Computed values

## Mn2ScTaO6 (space group P21/c)
r²SCAN+U results
nearest neighbours (Ta–O): 1.98 Å
nearest neighbours (Sc–O): 2.08 Å
nearest neighbours (Mn–O): 2.12 Å

## trigonal Ga2SnF8 (gallium tin fluoride) (space group P-3m1)
r²SCAN results
nearest neighbours (Ga–F): 1.80 Å
nearest neighbours (Sn–F): 2.39 Å

## Na3LiZnRuO6 (space group C2)
r²SCAN results
nearest neighbours (Ru–O): 1.92 Å
nearest neighbours (Zn–O): 2.06 Å
nearest neighbours (Li–O): 2.14 Å
nearest neighbours (Na–O): 2.28 Å

## triclinic C12H14I6N2 (space group P-1)
r²SCAN+rVV10 results
nearest neighbours (C–H): 1.08 Å
nearest neighbours (C–N): 1.34 Å
nearest neighbours (C–C): 1.37 Å
nearest neighbours (I–I): 2.94 Å

## monoclinic intermetallic Ag6Au2Ga (space group C2/m)
r²SCAN results
nearest neighbours (Au–Ga): 2.65 Å
nearest neighbours (Ag–Ag): 2.77 Å
nearest neighbours (Ag–Ga): 2.79 Å

## monoclinic Cs3InO3 (cesium indium oxide) (space group P2_1/c)
r²SCAN+rVV10 results
nearest neighbours (In–O): 2.04 Å
nearest neighbours (Cs–O): 2.86 Å

## GdB6O9(OH)3 (space group R3c)
r²SCAN results
nearest neighbours (H–O): 0.98 Å
nearest neighbours (B–O): 1.36 Å
nearest neighbours (Gd–O): 2.38 Å

## HfPd2Zn (space group I4/mmm)
r²SCAN results
nearest neighbours (Hf–Pd): 2.79 Å
nearest neighbours (Pd–Zn): 2.79 Å

## orthorhombic intermetallic V13Pd3 (space group Amm2)
r²SCAN results
nearest neighbours (V–V): 2.48 Å
nearest neighbours (V–Pd): 2.56 Å

## orthorhombic NiSnSe (nickel tin selenide) (space group Pca2_1)
r²SCAN results
nearest neighbours (Ni–Se): 2.42 Å
nearest neighbours (Ni–Sn): 2.58 Å

## monoclinic LiBi2RuO6 (lithium bismuth ruthenium oxide) (space group P2_1/c)
r²SCAN results
nearest neighbours (Ru–O): 1.95 Å
nearest neighbours (Li–O): 2.09 Å
nearest neighbours (Bi–O): 2.25 Å

## hexagonal MgNi6P4 (magnesium nickel phosphide) (space group P-6m2)
r²SCAN results
nearest neighbours (Ni–P): 2.19 Å
nearest neighbours (Mg–P): 2.70 Å

## monoclinic C12H10Br2CdN4S2 (space group C2/c)
r²SCAN+rVV10 results
nearest neighbours (H–Br): 2.69 Å

## monoclinic Na3TeCl7 (space group Cm)
r²SCAN+rVV10 results
nearest neighbours (Te–Cl): 2.43 Å
nearest neighbours (Na–Cl): 2.58 Å

## triclinic Ca2CrWO6 (calcium chromium tungsten oxide) (space group P-1)
r²SCAN+U results
nearest neighbours (W–O): 1.91 Å
nearest neighbours (Cr–O): 1.97 Å
nearest neighbours (Ca–O): 2.30 Å

## rhombohedral intermetallic LaRhPt2Ga4 (space group R-3m)
r²SCAN results
nearest neighbours (Pt–Ga): 2.60 Å
nearest neighbours (Rh–Ga): 2.62 Å
nearest neighbours (La–Ga): 3.11 Å

## tetragonal intermetallic Ag5ZnSn (space group P4/mmm)
r²SCAN results
nearest neighbours (Ag–Zn): 2.62 Å
nearest neighbours (Ag–Ag): 2.95 Å
nearest neighbours (Ag–Sn): 2.95 Å

## monoclinic intermetallic Mg12In5Bi2 (space group C2/m)
r²SCAN results
nearest neighbours (Mg–In): 2.97 Å
nearest neighbours (Mg–Bi): 3.03 Å

## Hf6Ni16Ge7 (space group Fm-3m)
r²SCAN results
nearest neighbours (Ni–Ge): 2.35 Å
nearest neighbours (Hf–Ni): 2.77 Å

## K6AgF12 (space group R-3)
r²SCAN results
nearest neighbours (F–F): 1.97 Å
nearest neighbours (Ag–F): 2.09 Å
nearest neighbours (K–F): 2.60 Å

## InCrF6 (space group R-3)
r²SCAN+U results
nearest neighbours (Cr–F): 1.91 Å
nearest neighbours (In–F): 2.08 Å

## monoclinic intermetallic Fe3Pd6Pt (space group P2_1/m)
r²SCAN results
nearest neighbours (Fe–Pd): 2.57 Å
nearest neighbours (Pd–Pd): 2.68 Å
nearest neighbours (Pd–Pt): 2.71 Å

## monoclinic Fe6BP (space group C2)
r²SCAN results
nearest neighbours (Fe–B): 2.14 Å
nearest neighbours (Fe–P): 2.26 Å

## hexagonal LiCe4OS6 (space group P6_3mc)
r²SCAN results
nearest neighbours (Ce–O): 2.35 Å
nearest neighbours (Li–S): 2.47 Å
nearest neighbours (Ce–S): 2.80 Å

## trigonal PdTiTeO6 (space group P-31c)
r²SCAN results
nearest neighbours (Te–O): 1.93 Å
nearest neighbours (Ti–O): 1.97 Å
nearest neighbours (Pd–O): 2.26 Å

## V12FeSi3 (space group Pmmm)
r²SCAN results
nearest neighbours (V–V): 2.20 Å
nearest neighbours (V–Fe): 2.58 Å
nearest neighbours (V–Si): 2.58 Å

## tetragonal CaYNiO4 (calcium yttrium nickel oxide) (space group I4mm)
r²SCAN+U results
nearest neighbours (Ni–O): 1.86 Å
nearest neighbours (Y–O): 2.18 Å
nearest neighbours (Ca–O): 2.24 Å

## cubic K9Fe2S7 (potassium iron sulfide) (space group P2_13)
r²SCAN+rVV10 results
nearest neighbours (Fe–S): 2.23 Å
nearest neighbours (K–S): 3.03 Å

## NdCrOS2 (space group C2/m)
r²SCAN results
nearest neighbours (Cr–O): 1.96 Å
nearest neighbours (Nd–O): 2.33 Å
nearest neighbours (Cr–S): 2.43 Å

## tetragonal intermetallic TiNbPd2 (space group P4/mmm)
r²SCAN results
nearest neighbours (Pd–Pd): 2.79 Å
nearest neighbours (Ti–Nb): 2.79 Å

## triclinic C18H24N10O12Zn (space group P-1)
r²SCAN+rVV10 results
nearest neighbours (C–C): 1.38 Å
nearest neighbours (Zn–O): 2.04 Å

## monoclinic KCdPdCl6 (potassium cadmium palladium chloride) (space group C2)
r²SCAN+rVV10 results
nearest neighbours (Pd–Cl): 2.33 Å
nearest neighbours (Cd–Cl): 2.55 Å
nearest neighbours (K–Cl): 3.07 Å